Calculated properties

At the r2SCAN+rVV10 level, C24H24N4O4Si in P-1 shows an elastic constant (C11) of 17.6 GPa, an elastic constant (C12) of 5.5 GPa, an elastic constant (C13) of 9.5 GPa, an elastic constant (C22) of 23.6 GPa, an elastic constant (C23) of 12.4 GPa and an elastic constant (C33) of 23.2 GPa.
At the r2SCAN level, CaYMn4Ge4 in P4/mmm shows an elastic constant (C11) of 147 GPa, an elastic constant (C12) of 30.6 GPa, an elastic constant (C13) of 42.5 GPa, an elastic constant (C33) of 146 GPa, an elastic constant (C44) of 48.9 GPa and an elastic constant (C66) of 44.4 GPa.
According to r2SCAN, weberite-type Gd3NbO7 in C222_1 has an elastic constant (C11) of 173 GPa, an elastic constant (C12) of 78.4 GPa, an elastic constant (C13) of 103 GPa, an elastic constant (C22) of 275 GPa, an elastic constant (C23) of 112 GPa and an elastic constant (C33) of 298 GPa.
According to r2SCAN+rVV10, YAsTe in Pnma has an elastic constant (C11) of 127 GPa, an elastic constant (C12) of 55.2 GPa, an elastic constant (C13) of 38.4 GPa, an elastic constant (C22) of 132 GPa, an elastic constant (C23) of 37.3 GPa and an elastic constant (C33) of 125 GPa.
According to r2SCAN+rVV10, C9H12Cl2N4 in P-1 has an elastic constant (C11) of 20.6 GPa, an elastic constant (C12) of 8.5 GPa, an elastic constant (C13) of 12.7 GPa, an elastic constant (C22) of 21.4 GPa, an elastic constant (C23) of 13.8 GPa and an elastic constant (C33) of 28.3 GPa.
At the r2SCAN level, CaLa3GaSi3 in Pmm2 shows an elastic constant (C44) of 34.3 GPa, an elastic constant (C55) of 30.3 GPa and an elastic constant (C66) of 65.5 GPa.
At the r2SCAN level, FeCo4Ni4 in I4/mmm shows an elastic constant (C11) of 384 GPa, an elastic constant (C12) of 91.9 GPa, an elastic constant (C13) of 183 GPa, an elastic constant (C33) of 266 GPa, an elastic constant (C44) of 138 GPa and an elastic constant (C66) of 31.8 GPa.
At the r2SCAN+U level, Ag2ZnMnO4 in P2/m shows an elastic constant (C44) of 12.2 GPa, an elastic constant (C55) of 13.6 GPa, an elastic constant (C66) of 54.6 GPa, an elastic constant (C15) of 0.4 GPa, an elastic constant (C25) of -2.1 GPa and an elastic constant (C35) of -8.6 GPa.
At the r2SCAN level, Mn2SnS4 in Cmmm shows an elastic constant (C11) of 89.6 GPa, an elastic constant (C12) of 36.6 GPa, an elastic constant (C13) of 29.6 GPa, an elastic constant (C22) of 103 GPa, an elastic constant (C23) of 38.8 GPa and an elastic constant (C33) of 138 GPa.
At the r2SCAN level, Ca2MgPt4Ge3 in P-4m2 (remark: elastically unstable) shows an elastic constant (C11) of 127 GPa, an elastic constant (C12) of 75.1 GPa, an elastic constant (C13) of 109 GPa, an elastic constant (C33) of 167 GPa, an elastic constant (C44) of 40.7 GPa and an elastic constant (C66) of -8.7 GPa.
At the r2SCAN level, Ti6MoSb2 in P-62m shows an elastic constant (C11) of 168 GPa, an elastic constant (C12) of 128 GPa, an elastic constant (C13) of 90.0 GPa, an elastic constant (C33) of 155 GPa and an elastic constant (C44) of 68.5 GPa.
At the r2SCAN level, HfRhSi in Pnma shows an elastic constant (C11) of 328 GPa, an elastic constant (C12) of 141 GPa, an elastic constant (C13) of 125 GPa, an elastic constant (C22) of 303 GPa, an elastic constant (C23) of 163 GPa and an elastic constant (C33) of 342 GPa.